- rhombohedral yttrium borate (YBO3) (No. 167): r2SCAN meta-GGA crystallographic density Dx 4.13 g/cc, energy relative to competing phases 32 meV per atom, cohesive energy 7.11 eV atom⁻¹
- hexagonal Hf2Ga2N (hafnium gallium nitride) (No. 194), (10-11)-oriented surface: r2SCAN meta-GGA surface energy 1.46 J/m2
- hexagonal ordered In0.25Ga0.75Sb0.75As0.25 (No. 186): r2SCAN+rVV10 crystallographic density Dx 5.60 g/cc, energy relative to competing phases 53 meV per atom, cohesive energy 3.11 eV atom⁻¹
- Si9O4N6 (P21), neutral N vacancy, N-rich: r2SCAN meta-GGA E_form 5.90 eV
- orthorhombic YMnGe2 (yttrium manganese germanide) (No. 63): r2SCAN meta-GGA crystallographic density Dx 6.15 g/cc, energy relative to competing phases 161 meV per atom, cohesive energy 4.24 eV atom⁻¹, density of states at the Fermi energy 0.51 per eV per atom
- cubic La3Cu3Bi4 intermetallic (No. 220): r2SCANh calculated min. direct gap 0.76 eV, crystallographic density Dx 9.38 g/cc, energy relative to competing phases 7 meV per atom
- VRu3 (C2/m): r2SCAN meta-GGA calculated band gap 0.00 eV
- orthorhombic YIrS3 (yttrium iridium sulfide) (No. 63), (130)-oriented surface: r2SCAN meta-GGA ionisation potential from a semi-local functional 4.68 eV, depth of the conduction band minimum below the vacuum level in semilocal DFT 3.94 eV
- orthorhombic AgCO3 (No. 63): r2SCAN meta-GGA heat of formation -0.89 eV atom⁻¹
- 9R-silicon carbide, ion: Cu, by: interstitial, directions: 1: HSE06 (on a learned potential's structures, which DFT didn't relax again where its forces were small, with any size correction from that potential's own relaxations, and in HSE06's lattice) lowest barrier to long-range interstitial Cu migration with the HSE06 hybrid functional 1.66 eV
- MgIr3Ge2 (Pnma): r2SCAN meta-GGA elastic shear modulus 49 GPa, Young modulus 133 GPa
- tetragonal In2SnTe (indium tin telluride) (No. 122): r2SCAN+rVV10 elastic shear modulus 17 GPa, Young modulus 44 GPa
- tetragonal KTaN2 (potassium tantalum nitride) (No. 129): r2SCAN+rVV10 crystallographic density Dx 6.15 g/cc, energy relative to competing phases 91 meV per atom, cohesive energy 5.76 eV atom⁻¹
- tetragonal Ba2Cl2Te (No. 139): HSE06 hybrid DFT calculated min. direct gap 3.21 eV
- Ca2LuSbO6 (P21/c), neutral O vacancy: r2SCAN meta-GGA net magnetic moment of the vacancy supercell relative to the pristine supercell 0.00 Bohr magnetons
- SrCu2Al3 (P6/mmm), (20-21) surface: r2SCAN meta-GGA surface energy 1.20 J/m2
- Pd3Pb3Bi4 (I4/m), (112) surface: r2SCAN+rVV10 surface energy 0.68 J/m2
- Nb8O9N7 (Pmm2), (001) surface, slab: large: BEEF-vdW, on RPBE's structures E_ads of CO (BEEF-vdW) -0.21 eV
- hexagonal Ho3Cu3AlSi2 (holmium copper aluminum silicide) (No. 189), (30-31)-oriented surface: r2SCAN meta-GGA surface energy 1.51 J/m2
- B2 VRu (Pm-3m): r2SCAN meta-GGA magnetization M 0.40 μB per atom
- monoclinic ordered Cs0.5Li0.5BC7 (No. 10): r2SCAN meta-GGA crystallographic density Dx 2.52 g/cc, energy relative to competing phases 13 meV per atom, cohesive energy 6.87 eV atom⁻¹
- orthorhombic Hf2ZrAlN (hafnium zirconium aluminum nitride) (No. 63), (010)-oriented surface: r2SCAN meta-GGA surface energy 2.24 J/m2
- orthorhombic F2GaHO (No. 62), (011)-oriented surface: r2SCAN meta-GGA (remark: perhaps lowered by a distortion) surface energy 0.68 J/m2
- rhombohedral BaIn3Ta4O12 (barium indium tantalum oxide) (No. 166), (10-17)-oriented surface: r2SCAN meta-GGA surface energy 0.90 J/m2
- trigonal Br3GaNi6Te8 (No. 164), (0001)-oriented surface: r2SCAN+rVV10 WF 6.02 eV
- tetragonal Al4Cu4GaMg7Se16 (No. 81): r2SCAN meta-GGA average volume per atom 24.0 A^3/atom
- orthorhombic LaNiGa intermetallic (No. 62), (211)-oriented surface, non-spin-polarized: r2SCAN meta-GGA (remark: perhaps lowered by a distortion) surface energy 1.02 J/m2
- triclinic NaP2S6Y (No. 2): HSE06 hybrid DFT calculated band gap 3.57 eV
- Ni (Fm-3m), interstitial H: r2SCAN meta-GGA interstitial hydrogen binding energy -0.24 eV, ΔV on adding one H atom 2.1 Å³, ΔM_tot of the cell on adding one H atom -0.46 Bohr magnetons, decrease in total magnetic moment on adding one H atom 0.46 Bohr magnetons
- LaInTe2 (R-3m): HSE06 hybrid DFT calculated band gap 0.58 eV
- Mn13Ge2I24 (P-1), (001) surface: r2SCAN+U+rVV10 surface energy 0.10 J/m2
- monoclinic CeO48Sn16TcZr6 (No. 12), (010)-oriented surface: r2SCAN meta-GGA surface energy 1.84 J/m2